DFT results

Calculations on a neutral Cu antisite on the Pd site in PdCu2In (space group P4/mmm, no. 123) (32-atom cell, from the pure elements) with rev-vdW-DF2 (remark: doubtful: it includes the strain energy of another functional's geometry) yield a formation energy of 0.9 eV.

With MS0, we obtain for Sc4RhGa3 (space group P4/mmm, no. 123) a density of states within about 0.2 eV of the Fermi level of 0.497 states/eV per atom.

With DFT-HSE06, we obtain for the (100) surface of CaHfIr (space group P4/nmm, no. 129) (9.0 Å film) (remark: doubtful: it includes the strain energy of another functional's geometry) a surface energy of 1.2 J/m2.

Calculations on the (101) surface of EuFe2P2 (space group I4/mmm) (10.6 Å film) with DFT-PBEsol yield a surface energy of 2.0 J/m2.

Calculations on the (110) surface of WPt5Cu4 (space group P4/mmm, no. 123) (5.9 Å film) with EAM (force field) yield a surface energy of 2.4 J/m2.

With MACE-MPA-0 (machine-learned potential), we obtain for a neutral Ge vacancy (site 7 of 9) in SnGe9Si6 (space group R3m) (48-atom cell, from the pure elements) a formation energy of 2.0 eV.

With HISS, we obtain for the (101) surface of ordered Rb2S0.5Se0.5 (space group P4/mmm, no. 123) (4.5 Å film) an electron affinity of 1.0 eV.

Calculations on Sr2ScIr4Ge3 (space group P-4m2, no. 115) with DFT (LDA) yield a density of states within about 0.4 eV of the Fermi level of 0.464 states/eV per atom.

With DFT-r2SCAN, we obtain for Al substituting for Si (site 1 of 6) in PdNi2Si3 (space group P4mm, no. 99) (1 in 24) a lattice constant a of 3.194 Å, a lattice constant c of 14.52 Å, a mean distance from the doped site to its 10 nearest neighbours of 2.592 Å and a change in volume per atom of 0.120 %.

Calculations on a neutral Cd self-interstitial in CdSnCl6 (space group R-3, no. 148) (32-atom cell, from the pure elements) with vdW-DF (remark: doubtful: it includes the strain energy of another functional's geometry) yield a formation energy of -0.8 eV.

Calculations on Mo6S7Br (space group P1, no. 1) (close pair) with DFT (LDA) (remark: doubtful: it includes the strain energy of another functional's geometry) yield an interaction energy of the pair (negative for attraction) of 1.170 eV.

With DFT-PBEsol, we obtain for a neutral Al self-interstitial in ZrTa3Al2C2 (space group P3m1, no. 156) (32-atom cell, from the pure elements) a formation energy of 1.3 eV.

Calculations on CoPdNi3 (space group Imm2, no. 44) with BEEF-vdW yield a density of states within about 0.4 eV of the Fermi level of 1.300 states/eV per atom, a spin polarisation near the Fermi level of -71.37 % and a largest spin moment on one atom of 1.819 μB.

Calculations on a (110) film of Co2PtNi2 (about 7 Å thick (on the ordered crystal's own axes), with Al for the outermost Pt) with DFT-PBEsol yield a mean distance to the nearest neighbour of 2.371 Å, a height between the outermost atoms of 5.484 Å and a distance from a replaced site to the nearest atom of the rest of the film of 2.500 Å.

Calculations on LiRaAgAs2 (space group I-4m2, no. 119) with MVS yield a computed band gap of 0.0 eV.

With OFR2, we obtain for a neutral H interstitial in Ti2TaAl9 (space group Fmmm) (36-atom cell, from the pure elements) (remark: doubtful: it includes the strain energy of another functional's geometry) a formation energy of 0.2 eV.